Simulation summary

rhombohedral ZnMgRbBO₃Br₂ (R3, rhombohedral) was studied in DFT (r2SCAN), where its electron effective mass equals 0.45 m_e.

rhombohedral ordered CdS₀.₈Se₀.₂ (R3m, rhombohedral) was studied in DFT-PBEsol, where its lowest optical phonon at the zone centre (negative if imaginary) equals 26.40 cm⁻¹.

Within SOGGA, In5As4Sb (I-4m2) is found to have an elastic constant C44 of 31.61 GPa, a Poisson's ratio (Hill average) of 0.306, a Vickers hardness (empirical estimate) of 3.653 GPa, a longitudinal speed of sound in a polycrystal of 3.906 km/s, a transverse speed of sound in a polycrystal of 2.065 km/s and an elastic Debye temperature of 223.3 K.

Within vdW-DF3-opt1, La2InSbTe6 (Cm) is found to have a calculated band gap of 0.5 eV.

Within DFT-PBEsol, Bi-IV (Cmce) is found to have a density of states within about 0.4 eV of the Fermi level of 0.543 states/eV per atom.

Within PET-OMAD-S (machine-learned potential), trigonal AlYN₂ (P3m1, trigonal) ((101̄0) in-plane biaxial strain of -1.5%) is found to have a volume of 14 Å³/atom.

monoclinic ZnCaP (C2/m, monoclinic) (uniaxial strain ∥ [010]: +2%) was studied in DFT (LDA), where its calculated smallest direct gap equals 0.721 eV.

Within GAM, orthorhombic HfCuYS₄ (Imma, orthorhombic) is found to have an electron effective mass of 0.24 m_e.